DFT results

| Formula | Case | Functional | Remark | Result |
|---|---|---|---|---|
| the aqueous cleavage of the Si-N bond of SiF3-N(SiH3)2 (a cluster model of silicon nitride) by water (helped by NH3) | 3 further explicit waters, etchant at 1 mol/L, an alternative to the lowest path found, associative path | r2SCAN-D4/SMD//B3LYP-D4 | this method missed its lab check; ωB97M-V's Si-N barriers are far below those from measured etch rates | activation free energy at 25 °C (largest rise from the reactants or any earlier minimum) 45.9 kJ/mol |
| In-N bond breaking by OH⁻(aq) in InN modeled as an InCl$_2$(H$_2$O)-NH$_2$ cluster | hydrolytic pathway, 1 M etchant, 3 added explicit waters | LC-ωPBE-D3(BJ)/SMD//B3LYP-D4 | this method missed its lab check; the metal has fewer neighbors than in many solids, so may react far more easily than its film; the metal may hold too few waters; ωB97M-V's barriers on metals are below measured ones | activation free energy at 25 °C (largest rise from the reactants or any earlier minimum) 42.3 kJ/mol; log10 k (Eyring, per bond, k in s⁻¹, 25 °C, 1 M etchant) 5.4 |
| the aqueous oxidation of the Si-Si bond of Si(SiH3)(NH2)(OH)-SiH3 (a cluster model of silicon with nitrogen) by HO2⁻ | 3 further explicit waters, etchant at 1 mol/L, multistep oxidation | r2SCAN-D4/SMD//B3LYP-D4 | this method missed its lab check | activation free energy at 25 °C (largest rise from the reactants or any earlier minimum) 32.4 kJ/mol; log10 k (Eyring, per bond, k in s⁻¹, 25 °C, 1 M etchant) 7.1 |
| the aqueous cleavage of the B-O bond of [BF2(OH)-OH]⁻ by HF | 3 further explicit waters, etchant at 1 mol/L, an alternative to the lowest path found, direct path with no adduct | PBE0-D3(BJ)/SMD//B3LYP-D4 | this method missed its lab check | activation free energy at 25 °C (largest rise from the reactants or any earlier minimum) 72.0 kJ/mol |
| F⁻-induced Hf–O bond scission in the HfO$_2$ model cluster Hf(OH)$_3$-OHf(OH)$_3$ in water | no further explicit waters, etchant at 1 mol/L, a path on which the metal first binds the new group | ωB97M-V/C-PCM//B3LYP-D4 | this method missed its lab check; the metal has fewer neighbors than in many solids, so may react far more easily than its film; the metal may hold too few waters; with so few waters the separated reactants lie too high, so the etchant seems too reactive; ωB97M-V's barriers on metals are below measured ones; forms with a further bridge, which can be much lower, were left out | activation free energy at 25 °C (largest rise from the reactants or any earlier minimum) 135.0 kJ/mol; log10 k (Eyring, per bond, k in s⁻¹, 25 °C, 1 M etchant) -10.9 |
| Si–Si bond rupture in aqueous medium with F⁻ as the etching species (silicon represented by the cluster Si(OH)$_3$–SiH$_2$OH) | 1 M etchant, 3 more waters treated explicitly, associative channel | ωB97M-V/C-PCM//B3LYP-D4 | this method missed its lab check; a lower path may exist | activation free energy at 25 °C (largest rise from the reactants or any earlier minimum) 44.9 kJ/mol; log10 k (Eyring, per bond, k in s⁻¹, 25 °C, 1 M etchant) 4.9 |
| the aqueous cleavage of the Si-N bond of Si(OH)3-NH2 (a cluster model of silicon nitride) by HF with H3PO4 | 3 further explicit waters, etchant at 1 mol/L, its parts already together, associative path | r2SCAN-D4/SMD//B3LYP-D4 | this method missed its lab check; ωB97M-V's Si-N barriers are far below those from measured etch rates | activation free energy at 25 °C (largest rise from the reactants or any earlier minimum) 26.5 kJ/mol; log10(k$_{Eyring}$/s⁻¹) per bond at 25 °C with 1 mol/L pre-associated etchant 8.2 |
| aqueous Sn-O scission with the HF/H$_3$O⁺ pair as the etchant (Sn(OH)$_2$F-OSn(OH)$_3$ cluster for SnO$_2$) | 1 M pre-complexed etchant, +3 explicit H2O, new metal-ligand bond forms first | r2SCAN-D4/SMD//B3LYP-D4 | this method missed its lab check; the metal has fewer neighbors than in many solids, so may react far more easily than its film; the metal may hold too few waters; ωB97M-V's barriers on metals are below measured ones; forms with a further bridge, which can be much lower, were left out | activation free energy at 25 °C (largest rise from the reactants or any earlier minimum) 62.8 kJ/mol; log10(k$_{Eyring}$/s⁻¹) per bond at 25 °C with 1 mol/L pre-associated etchant 1.8 |